DFT results

We ran DFT (PBEsol) on the band of the Si-O stretch of OH bonded to Si (mixed with the motion of the slab's own bonds; the lower in wavenumber of 2 such; 2 modes per cell) at the reacting site after the step O-H* + SiMe3(NC4H8) → O-SiMe2(NC4H8)* + CH4 on α-cristobalite SiO2(101) with 4.9 single silanols per nm² (1.6 nm² cell) (remark: not checked against measurements; the product may have lower forms; rough, from few k-points) and found that its in-plane IR intensity per cell (x + y) is 270 km/mol.